Computed values

1. Cu$_3$MoAsSe$_3$ (R3m), (10$\bar{1}$0) surface: r2SCAN meta-GGA (remark: may be polar) surface energy 0.68 J/m²
2. RbLiIn$_2$F$_6$ (R3m): r²SCAN+rVV10 V/N 14.4 A^3/atom
3. Hf$_3$Zr$_3$Mo$_4$N$_6$S$_8$Br$_4$F$_2$ (P1): HSE06 hybrid DFT calculated band gap E$_g$ 2.17 eV
4. Ga$_2$Al$_2$GeSb$_2$Te (P2$_1$2$_1$2), (120) surface: r²SCAN+rVV10 surface energy 0.76 J/m²
5. CuVO$_2$(OH)$_2$ (C2/c): r²SCAN+rVV10 E$_{form}$ -1.52 eV per atom
6. Cs$_2$AgSbBr$_6$ double perovskite: r²SCAN+rVV10 V/N 34.5 A^3/atom
7. Na$_2$Cr$_2$O$_7$ (P$\bar{1}$): r2SCAN meta-GGA E$_{form}$ -1.96 eV per atom; vs lab value: formation enthalpy -1967 kJ/mol (298 K)
8. CsSc$_6$NiIr$_5$Al$_2$Te$_2$ (P$\bar{4}$m2): r2SCAN meta-GGA shear modulus 41 GPa, modulus of elasticity 101 GPa
9. epsilon-NiIn, (0001) surface: the study of a molecule's splitting in DFT (r²SCAN, on a path from the gas that only a learned potential relaxed) (remark: on the Ni3In side of (0001)) dissociative adsorption barrier of gas-phase H$_2$S (r2SCAN) 0.00 eV
10. Sr$_4$Ru$_2$TaWO$_{12}$ (P$\bar{1}$): r2SCAN meta-GGA density 7.37 g cm⁻³, cohesive energy 6.11 eV per atom, Fermi-level density of states 0.259 per eV per atom
11. La$_2$EuO$_2$ (I4/mmm): r2SCAN meta-GGA density 4.98 g cm⁻³, cohesive energy 5.57 eV per atom, Fermi-level density of states 0.507 per eV per atom
12. Sr2PtGa3 (P-6m2), (0001) surface: RPBE C adsorption energy (RPBE) 3.60 eV
13. Ta2FeCoGeSb (I212121): r²SCAN+rVV10 shear modulus 108 GPa, modulus of elasticity 274 GPa
14. ScZr2Ni2 (C2/m): r2SCAN meta-GGA bulk modulus B$_0$ 113 GPa
15. HgCdP4 (Pc): r²SCAN+rVV10 shear modulus 31 GPa, modulus of elasticity 80 GPa
16. In$_2$GaAlN$_4$ (R3m), (11$\bar{2}$3) surface: r²SCAN+rVV10 (remark: may be polar) surface energy 2.06 J/m²
17. Pd$_5$Pb$_3$ (Pmmn), (010) surface: r2SCAN meta-GGA surface energy 0.85 J/m²
18. B11 TiAg (P4/nmm): r2SCAN meta-GGA density 7.66 g cm⁻³, energy relative to the most stable decomposition products 24 meV/atom, cohesive energy 3.81 eV per atom, Fermi-level density of states 0.56 per eV per atom
19. HfTi4N5 (R-3m), (01-12) surface: r2SCAN meta-GGA work function φ 3.01 eV
20. K$_3$La$_2$V$_3$O$_{12}$ (Ia$\bar{3}$d): r2SCAN meta-GGA magnetic moment 0.00 Bohr magnetons per atom
21. Nb3Rh2B4 (Immm), (010) surface: r2SCAN meta-GGA surface energy 2.34 J/m²
22. GeSi$_4$ (I4$_1$/a), neutral silicon vacancy, silicon chemical potential at its upper limit: r2SCAN meta-GGA defect formation energy 3.85 eV
23. SrSc2O4 (Cmcm): HSE06 hybrid DFT V/N 12.5 A^3/atom
24. W$_2$Os (P4$_2$/mnm), dilute Cu impurity: r2SCAN meta-GGA Cu solution enthalpy 0.78 eV, solution energy of Cu referenced to its chemical potential at saturation 0.78 eV, V(cell with one Cu solute) − V(pristine cell) -3.1 Å³, change in heat of solution ΔH$_{sol}$ on going from the elemental reference to saturation 0.00 eV
25. Na$_2$B$_5$C$_2$N$_3$ (C2/c): r2SCAN meta-GGA V/N 10.9 A^3/atom
26. Rb$_2$BeSiTe$_2$Se$_2$ (Fdd2): r²SCAN+rVV10 shear modulus 5 GPa, modulus of elasticity 14 GPa
27. L21 Co$_2$VSi, (211) surface: r2SCAN meta-GGA surface energy 2.58 J/m²
28. CaZnF$_4$ (I4$_1$/a): r²SCAN+rVV10 E$_{form}$ -3.44 eV per atom
29. beta-UO$_2$(SO$_4$): r2SCAN meta-GGA density 4.72 g cm⁻³, energy relative to the most stable decomposition products 27 meV/atom, cohesive energy 5.52 eV per atom; vs lab value: UO2(SO4) (phase not stated): density 5.24 g/cm³
30. NaAlC (P4/nmm): r2SCAN meta-GGA shear modulus 55 GPa, modulus of elasticity 134 GPa
31. Zr$_{15}$Ag$_2$Hg$_2$Sb (P4$_2$/m), (210) surface: r²SCAN+rVV10 surface energy 2.09 J/m²
32. angelellite (Fe$_4$O$_3$(AsO$_4$)$_2$): r²SCAN+U bulk modulus B$_0$ 131 GPa